DFT results

compound & case & method & remark & result \\
\hline
Sn at the Cu/α-Al$_{2}$O$_{3}$ coincidence phase boundary, (111) plane of Cu against the O-terminated (0001) plane of α-Al$_{2}$O$_{3}$ & one solute atom per 0.72 nm², matched at 13:4 surface cells, rotated by 13.9°, Al2O3 strained by -4.2% and -4.2% & DFT (PBEsol) & the same calculation in r2SCAN missed its lab check; an idealized interface, with no sites tried inside the Al2O3; a lower, rearranged form isn't counted; the conductor would break within itself first; the fracture surfaces are metastable; the bare oxygen-rich face may have a lower form & change in Griffith work of interfacial separation per solute atom (Rice-Wang, negative if embrittling), solute on the copper fracture surface -0.37 eV \\
Al$_{2}$O$_{3}$/Al$_{0.25}$Ga$_{0.75}$N(0001) stack & O atom (bonded to 3 Al at 1.76 to 1.93 Å; 4.4 Å from the defect's centre; 1.4 Å into the amorphous Al2O3 from the interface at the N face (000-1) of Al0.25Ga0.75N) at an O vacancy (charge +2; 1.1 Å into the amorphous Al2O3 from the interface at the N face (000-1) of Al0.25Ga0.75N) in a stack & HSE06 ΔSCF & atoms' shifts narrowly missed their lab check; one small model of the interface; the glass has partly ordered; includes a wider rearrangement of the stack; not converged with the cell's size & O 1s binding energy shift with respect to the same atom without the defect 1.65 eV \\
amorphous HfO$_{2}$ surface at a coverage of 6.7 OH per nm² & surface Hf atom (bonded to 6 O, and to N of the adsorbate; 1.4 Å below the adsorbate-free surface's top heavy atom) beside intact adsorbed Zr(NMe2)4, coverage 0.84 per nm² & HSE06 ΔSCF on r2SCAN+rVV10 geometries & its lab check passed, but had no case like this; one small patch, and a learned potential made the glass; its calibration, in a metal, may not carry over; at best metastable, as a reacted form is lower; a bond of the surface opens; less sure for a transition metal in a compound & Hf 4f7/2 BE (vs. E$_{vac}$ of the adsorbate-free surface, one-point calibration to experiment) 21.13 eV \\
a-Al$_{2}$O$_{3}$ with a surface OH coverage of 7.2 per nm² & reaction O-H* + Hf(OiPr)4 → O-Hf(OiPr)3* + iPrOH (Hf(OiPr)4 = tetraisopropoxohafnium), 2.22 nm² cell, gas at 10 Pa & transition-state theory on r2SCAN+rVV10 & not checked against measurements; an upper limit; one patch of a glass that a learned potential made; the slab has a lower form & E$_{a}$,des of the gaseous product at 250 °C (Arrhenius) 0.67 eV; log10 of the prefactor of desorption of the gaseous product in s⁻¹ at 250 °C 18.0; log10(k$_{des}$/s⁻¹) of the gaseous product at 250 °C 11.6 \\
amorphous GaZnO_x (Ga/Zn = 1/2) & O atom (bonded to 2 Ga and 1 Zn; 3.39 Å from the defect) at an O vacancy (charge 0; the missing O was bonded to 4 Zn; nearest metals Zn at 1.5 Å, Zn at 1.5 Å, Zn at 1.8 Å, Ga at 2.9 Å and Zn at 3.0 Å) & HSE06 on r2SCAN geometries & such values missed their lab check; a learned potential made the glass & C_Q(¹⁷O) 5.51 MHz \\
the aqueous cleavage of the Si-N bond of Si(OSiH3)3-NHSiH3 (a cluster model of silicon oxynitride) by HF2⁻ & 3 further explicit waters, etchant at 1 mol/L, associative path & r2SCAN-D4/SMD//B3LYP-D4 & this method missed its lab check & relative Gibbs energy of the post-reaction complex (25 °C, separated reactants as zero) -24.5 kJ/mol \\
clean tungsten (110) surface & full inhibitor layer of pyrrole (bound by pyrrole → C4H4N* + ½ H2), 1.48 nm² cell, 4.7 molecules per nm² & RPBE//r2SCAN+rVV10 & r2SCAN+rVV10 missed its lab check on layers' densities and losses; the full layer is unfavourable at 200 °C and 100 Pa & mean energy of reaction per molecule 0.16 eV; ΔE$_{r}$ of re-attaching the weakest-held molecule 1.01 eV \\
isolated neutral Li–Zn diatomic system & lowest electronic state found, the interaction energy over the bare nuclei's repulsion & scalar-relativistic r2SCAN & not checked against measurements & screening function of the repulsive pair potential at 0.07 Å 0.594; screening function of the repulsive pair potential at 0.1 Å 0.497; screening function of the repulsive pair potential at 0.125 Å 0.434; screening function of the repulsive pair potential at 0.15 Å 0.380; screening function of the repulsive pair potential at 0.2 Å 0.291; screening function of the repulsive pair potential at 0.25 Å 0.223 \\
Ba-substituted perovskite SrZrO$_{3}$ (6 Ba on Sr sites per 8 formula units) & one quasi-random cell, stress-free, space group P21/m, pseudocubic axes a ≤ b ≤ c & DFT (PBEsol) & not checked against measurements & length of lattice vector a 4.145 Å; unit cell parameter b 4.149 Å; c 4.179 Å; volume per formula unit 71.88 Å3; mean bridging-anion bond angle between neighbouring octahedra 166.6 °; largest absolute difference between a cell angle and 90° 0.1 ° \\
otherwise H-covered Si(110) & band of the bend of SiH bonded to three Si (4 modes per cell) at the reacting site after the step Cl* + H* → HCl(g) (at two bonded surface atoms (Ge-Cl and Ge-H)), 1.3 nm² cell & DFT (PBEsol) & the product may have lower forms & harmonic vibrational frequency (intensity-weighted average) 590 1/cm \\
rock-salt GaN co-doped with 33.3 at.% Ca and 16.7 at.% Ta (cation basis) & stress-free, one quasi-random Ga24Ca16Ta8N48 cell & DFT (PBEsol) & the same calculation in r2SCAN+rVV10 missed its lab check & relative energy with respect to the wurtzite phase 85.9 meV per formula unit \\
5-layer stack of MoS2 in AbA BcB CbC BaB AbA stacking & sites lettered from the bottom, anions in capitals & rev-vdW-DF2 & not checked against measurements & electrostatic potential offset of layer 2 relative to layer 1 (averaged over each layer's atoms, layers labelled from the bottom) -53.1 mV; electrostatic potential offset of layer 3 relative to layer 2 (averaged over each layer's atoms, layers labelled from the bottom) -1.2 mV; electrostatic potential offset of layer 4 relative to layer 3 (averaged over each layer's atoms, layers labelled from the bottom) -61.9 mV; electrostatic potential offset of layer 5 relative to layer 4 (averaged over each layer's atoms, layers labelled from the bottom) -10.3 mV \\
Mg- and Mo-codoped o-ZrO$_{2}$ (Pca2₁), Mg at 3.12% and Mo at 3.12% of the cation sublattice & stress-free, one quasi-random Zr30MgMoO64 cell & DFT (LDA) & not checked against measurements & B$_{H}$ 213 GPa; shear modulus (Voigt–Reuss–Hill average) 105 GPa \\
TaCl$_{5}$/hydroxylated bixbyite Y$_{2}$O$_{3}$(111), bridging OH density 3.1 nm⁻² & coverage 0.52 per nm², intact & r2SCAN+rVV10 & at best metastable, as a reacted form is lower in r2SCAN+rVV10; a bond of the surface opens & Bader charge on the adsorbate (net, positive for electron loss) -0.51 e; adsorption-induced vacuum level shift 1.24 eV \\
surface step SiH$_{2}$OC(CF$_{3}$)(CHC(CF$_{3}$)(O))* → SiHOC(CF$_{3}$)(CHC(CF$_{3}$)(O))* + H* on the Ru(0001) surface & - & RPBE//rev-vdW-DF2 & not checked against measurements & reaction energy with each species adsorbed separately -0.04 eV \\
the gas-phase dissociation InCl2I⁺ → InCl2⁺ + I & - & ωB97M-V//ωB97X-D3(BJ) & not checked against measurements & reaction energy for dissociation at 0 K 1.00 eV \\